Computed values

r2SCAN meta-GGA gives Ca5Cu3 (I4/mcm) a per-atom electron population of the occupied Cu(3d) states of 9.9 and a Cu 3d-band center vs. EF (occupied states) of -2.90 eV.
r2SCAN+rVV10 predicts that C16H22N8O (C2) has a per-atom electron population of the occupied N(2p) states of 3.6 and a N 2p-band center vs. VBM (occupied states) of -5.19 eV.
r2SCAN meta-GGA predicts that KBC9N3F5 (P21/c) has a per-atom electron population of the occupied K(3p) states of 6.0, a K 3p-band center vs. VBM (occupied states) of -11.62 eV, a per-atom electron population of the occupied B(2p) states of 2.2, a B 2p-band center vs. VBM (occupied states) of -5.68 eV, a per-atom electron population of the occupied C(2p) states of 2.4 and a C 2p-band center vs. VBM (occupied states) of -4.92 eV.
r2SCAN meta-GGA gives SrZn2AlGe (I4mm) a per-atom electron population of the occupied Zn(3d) states of 10, a Zn 3d-band center vs. EF (occupied states) of -7.58 eV, a per-atom electron population of the occupied Al(3p) states of 3.1, an Al 3p-band center vs. EF (occupied states) of -2.68 eV, a per-atom electron population of the occupied Ge(4s) states of 1.6 and a Ge 4s-band center vs. EF (occupied states) of -8.74 eV.
r2SCAN meta-GGA predicts that SrYbAl3O7 (Cmm2) has a per-atom electron population of the occupied Yb(5d) states of 1.1, an Yb 5d-band center vs. VBM (occupied states) of -2.43 eV, a per-atom electron population of the occupied Yb(4f) states of 13.1, an Yb 4f-band center vs. VBM (occupied states) of -1.19 eV, a per-atom electron population of the occupied Al(3p) states of 0.7 and an Al 3p-band center vs. VBM (occupied states) of -3.02 eV.
r2SCAN meta-GGA predicts that Na3CeSn2S6 (C2/m) has a per-atom electron population of the occupied S(3p) states of 4.8 and a S 3p-band center vs. EF (occupied states) of -2.82 eV.
r2SCAN meta-GGA predicts that Sr2ZrIr4Ge3 (P-4m2) has a per-atom electron population of the occupied Ge(4p) states of 3.0 and a Ge 4p-band center vs. EF (occupied states) of -3.88 eV.
r2SCAN+rVV10 predicts that Hg3SnTe2Cl6 (C2/m) has a per-atom electron population of the occupied Hg(5d) states of 9.9, a Hg 5d-band center vs. VBM (occupied states) of -5.57 eV, a per-atom electron population of the occupied Sn(5s) states of 1.1, a Sn 5s-band center vs. VBM (occupied states) of -8.45 eV, a per-atom electron population of the occupied Sn(5p) states of 1.8 and a per-atom electron population of the occupied Te(5s) states of 1.9.
r2SCAN meta-GGA predicts that Ac3ScP2N6 (P-3m1) has a per-atom electron population of the occupied Sc(3d) states of 1.4, a Sc 3d-band center vs. VBM (occupied states) of -3.71 eV, a per-atom electron population of the occupied Ac(6d) states of 1.3, an Ac 6d-band center vs. VBM (occupied states) of -3.23 eV, a per-atom electron population of the occupied Ac(5f) states of 0.4 and an Ac 5f-band center vs. VBM (occupied states) of -2.94 eV.
r2SCAN meta-GGA gives ZrMnGa (Amm2) a per-atom electron population of the occupied Ga(4p) states of 2.5 and a Ga 4p-band center vs. EF (occupied states) of -3.26 eV.
r2SCAN meta-GGA gives Li2LaTcN4 (Pmn21) a per-atom electron population of the occupied N(2p) states of 4.1 and a N 2p-band center vs. VBM (occupied states) of -2.16 eV.
r2SCAN meta-GGA predicts that Nd3Ni6Ga2 (Im-3m) has a per-atom electron population of the occupied Nd(5d) states of 2.5, a Nd 5d-band center vs. EF (occupied states) of -2.43 eV, a per-atom electron population of the occupied Ni(3d) states of 8.9, a Ni 3d-band center vs. EF (occupied states) of -1.96 eV, a per-atom electron population of the occupied Ga(4s) states of 1.2 and a Ga 4s-band center vs. EF (occupied states) of -7.22 eV.
r2SCAN meta-GGA predicts that Sr10Mg5W3Mo2O30 (I4/m) has a per-atom electron population of the occupied W(5d) states of 3.1, a W 5d-band center vs. VBM (occupied states) of -4.18 eV, a per-atom electron population of the occupied Mo(4d) states of 3.3, a Mo 4d-band center vs. VBM (occupied states) of -4.19 eV, a per-atom electron population of the occupied O(2p) states of 5.1 and an O 2p-band center vs. VBM (occupied states) of -2.05 eV.
r2SCAN meta-GGA gives YPdPtZn (R3m) a per-atom electron population of the occupied Y(4d) states of 2.0, an Y 4d-band center vs. EF (occupied states) of -2.77 eV, a per-atom electron population of the occupied Pd(4d) states of 9.4, a Pd 4d-band center vs. EF (occupied states) of -3.12 eV, a per-atom electron population of the occupied Pt(5d) states of 9.2 and a Pt 5d-band center vs. EF (occupied states) of -3.30 eV.
r2SCAN meta-GGA predicts that La3Ru8P8 (P4/mmm) has a per-atom electron population of the occupied P(3p) states of 3.4 and a P 3p-band center vs. EF (occupied states) of -4.69 eV.
r2SCAN meta-GGA predicts that CdB2O2(OH)4 (C2/c) has a per-atom electron population of the occupied Cd(4d) states of 10, a Cd 4d-band center vs. VBM (occupied states) of -5.79 eV, a per-atom electron population of the occupied H(1s) states of 0.4, a H 1s-band center vs. VBM (occupied states) of -6.24 eV, a per-atom electron population of the occupied B(2p) states of 1.1 and a B 2p-band center vs. VBM (occupied states) of -5.52 eV.